DFT results

- S3 Se3 V1 Zr2 (space group P3m1): GGA-PBEsol theoretical band gap 0.00 eV